Calculated properties

La1 Mg1 O4 Y1 (P2₁/c, No. 14) by DFT (r2SCAN) => formation energy -3.46 eV atom⁻¹
Ra2TiO4 (Pnma) by hybrid DFT (HSE06) => formation energy -3.00 eV atom⁻¹
Ag2 Ir2 O5 (C2/m, No. 12) by DFT (r2SCAN) => formation energy -0.48 eV atom⁻¹
YBeZn4 (P-6m2) by DFT (r2SCAN) => formation energy -0.28 eV atom⁻¹
Cu1 Li1 Si1 Te4 Tl2 (Ima2, No. 46), spin-paired calculation by r²SCAN+rVV10 => formation energy -0.35 eV atom⁻¹
calcium sulfate (CaSO₄) (I4₁/a, No. 88) by DFT (r2SCAN) => formation energy -2.34 eV atom⁻¹; vs measured: CaSO4 (Cmcm): formation enthalpy = -1434.1 kJ/mol (298 K, insoluble form)
Al1 In1 Nb1 Se5 (C2, No. 5) by r²SCAN+rVV10 => formation energy -0.87 eV atom⁻¹
Au2 Co1 Mo2 Te5 (P2₁/m, No. 11) by r²SCAN+rVV10 => formation energy -0.04 eV atom⁻¹
HfNb2C3 (C2/m), no spin by DFT (r2SCAN) => formation energy -0.80 eV atom⁻¹
Cs1 Fe1 O2 (Cc, No. 9) by r²SCAN+U => formation energy -1.78 eV atom⁻¹
Al3 La1 Te6 (C2/c, No. 15) by r²SCAN+rVV10 => formation energy -0.86 eV atom⁻¹
CrAgAl2 (P4/mmm) by DFT (r2SCAN) => formation energy -0.12 eV atom⁻¹
Ge1 O5 Ti2 (P2₁/c, No. 14) by r²SCAN+U => formation energy -2.80 eV atom⁻¹
LaNiSb (F-43m) by DFT (r2SCAN) => formation energy -0.94 eV atom⁻¹
Cr1 Nb9 O6 (P4mm, No. 99) by DFT (r2SCAN) => formation energy -1.55 eV atom⁻¹
Cd2 Cu2 O5 (Pna2₁, No. 33) by DFT (r2SCAN) => formation energy -0.96 eV atom⁻¹
Bi1 S4 Te1 (P1, No. 1) by r²SCAN+rVV10 => formation energy -0.14 eV atom⁻¹
Ba2GeO3 (P21/c) by r²SCAN+rVV10 => formation energy -2.59 eV atom⁻¹
As4 Pt1 Si2 (R-3, No. 148) by r²SCAN+rVV10 => formation energy -0.29 eV atom⁻¹
Ca3MoO6 (R-3) by DFT (r2SCAN) => formation energy -2.95 eV atom⁻¹
Nb2 S5 (P2₁/m, No. 11) by r²SCAN+rVV10 => formation energy -1.06 eV atom⁻¹
Ba1 O5 Sb2 Zn1 (P-1, No. 2) by DFT (r2SCAN) => formation energy -1.89 eV atom⁻¹
Ba1 O8 Rb2 Te2 (R-3m, No. 166) by DFT (r2SCAN) => formation energy -1.69 eV atom⁻¹
F1 O2 Te1 (Imm2, No. 44) by DFT (r2SCAN) => formation energy -1.32 eV atom⁻¹
Hf1 Ni3 O5 (P2₁/c, No. 14) by r²SCAN+U => formation energy -2.08 eV atom⁻¹
Ni3 O5 V1 (P2₁/m, No. 11) by r²SCAN+U => formation energy -1.64 eV atom⁻¹
Mn2 Rh1 Si1 (I-4m2, No. 119) by DFT (r2SCAN) => formation energy -0.49 eV atom⁻¹
Nb1 O6 Sr1 V1 (P2₁/c, No. 14) by DFT (r2SCAN) => formation energy -2.98 eV atom⁻¹
Ag1 Ca2 Ni1 (Imma, No. 74) by DFT (r2SCAN) => formation energy -0.17 eV atom⁻¹
Hf1 N1 Zn1 (P3m1, No. 156) by DFT (r2SCAN) => formation energy -1.21 eV atom⁻¹
Ga2 Ta1 Te5 (P2₁/m, No. 11) by r²SCAN+rVV10 => formation energy -0.27 eV atom⁻¹
Ge2As2Te5 (P-3m1) by r²SCAN+D4 => formation energy -0.02 eV atom⁻¹